Computed values

crystal	space group	system	method	remark	E_vac − E_CBM [eV]
Hf3S4SeTe	Cm	nanosheet, 2-layer stack	DFT (LDA)	doubtful	5.28
InGeI3(110)	Cmcm	slab thickness = 16.5 Å	vdW-DF3-opt1	doubtful: the cells may differ in a second way, such as a distortion that only some of them made, so their differences needn't come from the stated change	3.97
Li2BaCaP2(11-20)	P-3m1	slab thickness = 4.4 Å	SCAN+rVV10	-	2.19
Cs2SiH2F4	C2/m	(010) surface, 11.8 Å film	r²SCAN-L	-	1.16
MgCd2Se3(10-10)	P-3m1	slab thickness = 3.4 Å	TASK	-	3.57
ZnInPS(11-20)	R3m	slab thickness = 4.0 Å	DFT-r2SCAN	-	3.34
CuBiO3	-	(001)-oriented film, slab thickness of about 13 Å, indexed in the ordered cell, Bi atoms nearest the surface replaced with As	PBEsol+D3(BJ)	-	5.99
Pb4SnSe2Te3(010)	Imm2	slab thickness = 9.5 Å	HISS	-	3.62
Ba4SbBr5(110)	C2/m	slab thickness = 4.7 Å	DFT-r2SCAN	-	2.64
1T-Li2NiO2(0001)	-	slab thickness = 4.9 Å	WC	-	1.16
δ-lithium aluminium oxide(110)	-	slab thickness = 9.6 Å	DFT-r2SCAN	-	1.58
CsRbLa2O4(11-20)	P-6m2	slab thickness = 3.7 Å	DFT (LDA)	-	1.29